| crystal | space group | system | theory | remark | result |
|---|---|---|---|---|---|
| monoclinic HfO2 | P21/c | Lu on Hf's site next to Sn on Hf's site, charge +1, spin 1, about C1 symmetry, nucleus: O with 3 Hf at 2.03 to 2.16 Å, 2.79 Å from the atom with the most spin | DFT-HSE06 | - | ¹⁷O principal hyperfine coupling constant (smallest in magnitude) 0.46 MHz; ¹⁷O A-tensor eigenvalue of intermediate magnitude 0.62 MHz; oxygen-17 hyperfine interaction tensor eigenvalue farthest from zero -12.2 MHz; core-polarisation term of the isotropic ¹⁷O HFCC 3.55 MHz |
| non-crystalline In–Ga–Zn oxide with [In]:[Ga]:[Zn] = 4:2:3 | - | In atom (with a share of the trapped electrons; neighbours O at 2.12, 2.15 and 2.26 Å; nearest metal Zn at 2.80 Å; 1.91 Å from the defect) at an O vacancy (charge 0; the missing O was bonded to 2 In and 2 Zn; nearest metals Zn at 1.8 Å, In at 1.9 Å, Zn at 2.1 Å, In at 2.4 Å and Ga at 3.4 Å) | r2SCAN ΔSCF | not checked against measurements; a learned potential made the glass | core-electron binding energy shift ΔCEBE of In 3d from the In mean in the defect-free film -0.33 eV |
| cleavage of the aluminum-nitrogen (Al-N) bond of the AlN model cluster Al(NH2)2(NH3)-NHAl(NH2)2(NH3) by H2O2 in water, the O-O bond of H2O2 remaining whole | - | microsolvated by 3 additional H2O, etchant at 1 M, associative route (new group binds the metal first), not the lowest identified | ωB97M-V/SMD//B3LYP-D4 | this method missed its lab check; the metal has fewer neighbors than in many solids, so may react far more easily than its film; the metal may hold too few waters; ωB97M-V's barriers on metals are below measured ones; forms with a further bridge, which can be much lower, were left out | overall free-energy barrier ΔG‡ (25 °C, largest climb from the reactants or any earlier minimum) 57.5 kJ/mol |
| ZrO2(-111) (monoclinic, clean surface) | - | surface Zr atom (bonded to 6 O, and to N of the adsorbate; 0.8 Å below the adsorbate-free surface's top heavy atom) beside reacted Ta(NtBu)(NEt2)3 (split into C12H29N3Ta (on O and Zr) and C4H10N (on Zr)), adsorbed at an areal density of 0.56/nm² | r2SCAN ΔSCF on r2SCAN+rVV10 geometries | its lab check passed, but had no case like this; other products may be lower; less sure for a transition metal in a compound | Zr 3d5/2 CLS relative to the substrate component 0.14 eV; initial-state contribution to the Zr 3d5/2 core-level shift relative to the substrate peak 0.28 eV; relaxation contribution to the Zr 3d5/2 chemical shift with respect to the substrate peak -0.14 eV |
| clean Cu(110) + 2.8 Br/nm² | - | recoil ejection of Br from the surface, T = 0 K, cell area A = 0.72 nm², outward recoil ⊥ surface, outermost Br bound to 2 substrate Cu atoms | DFT-r2SCAN | this method missed its lab check on differences between elements' cohesive energies | unrelaxed binding energy of Br (cost of removal as a neutral atom, all atoms fixed) 3.43 eV |
| a free-standing (101) film of 6 cation layers cut from tetragonal (P42/nmc) HfO2 | - | indexed on a 3.6 × 3.6 × 5.2 Å cell, with 2 H2O taken up on each face, doped with 2 Gd for Hf and 1 O vacancy per 45 Å² cell, dopants in the outermost cation layer at the face with the lower vacuum level before doping | r2SCAN+rVV10 | not checked against measurements; includes the doped film's leaving its phase; sensitive to the arrangement of H | change in the vacuum-level step ΔE_vac due to doping (high-E_vac minus low-E_vac surface, labeled before doping) 3.19 eV |
| one Zr atom on free-standing monolayer 1H-MoS2 with a 21.8° tilt boundary of pentagons and heptagons, with Mo-Mo bonds | - | - | RPBE on r2SCAN+rVV10 geometries | not checked against measurements; assumes that the spin changes freely; leaving the opening costs more | through-plane migration barrier across the sheet from the landing site 2.19 eV |
| Mo at the Σ3 (112)[1-10] symmetric tilt grain boundary in fcc Ir | - | substituting for Ir, 1.38 solute atoms per nm² | DFT-r2SCAN | the solute's site lies off the boundary plane | nearest-neighbour Mo–Ir spacing (minimum) 2.65 Å; QTAIM (Bader) atomic charge of the Mo solute 1.21 e; extra boundary-normal displacement of the grains compared with the clean boundary (positive = expansion) 0.00 Å |
| Ti2AlC | P63/mmc | Mg migration by the vacancy mechanism, on Al's site, paired with a vacancy of Al | optB86b-vdW on r2SCAN geometries | the same calculation in r2SCAN missed its lab check | extrinsic diffusion activation energy (fixed vacancy concentration) 0.79 eV |
| Ge | No. 227 | Ge on an interstitial site at the 90° Lomer dislocation, Burgers vector 1/2⟨110⟩, line along ⟨110⟩, glide plane (001), core structure: 5/7 ring, one defect per 16.1 Å of line | HSE06 on r2SCAN geometries | the same calculation in r2SCAN missed its lab check in Si; an electronic state is unsure; the crystal between the cell's cores is strongly sheared | binding energy to the dislocation (positive = attractive) at a Fermi level 0.05 eV above the VBM 1.58 eV; binding energy to the dislocation (positive = attractive) at a Fermi level 0.14 eV above the VBM 1.76 eV |
| gaseous GeMe3(NSi2H6) | - | name: (disilylamino)trimethylgermane | CCSD(T)//ωB97X-D3(BJ) | not checked against measurements | VIE 9.07 eV; adiabatic ionisation potential (AIP) 8.55 eV |
| c-Si | - | pair made of a Pt substitutional and a Sn substitutional, lowest-energy structure taken separately for each charge | DFT-r2SCAN | the spin is unsure | relaxation volume in charge state 0 9.5 Å³; minimum dE_f/dε over defect orientations for biaxial tensile strain in the (001) plane, charge state 0 -152 meV/%; maximum dE_f/dε over defect orientations for biaxial tensile strain in the (001) plane, charge state 0 -34 meV/%; strain derivative of the defect formation energy for uniaxial stress along [110] (tensile strain positive), charge state 0, minimum over defect orientations -163 meV/%; dE_f/dε for uniaxial stress ∥ [110] (ε > 0 in tension, q = 0, max. over orientations) 21 meV/% |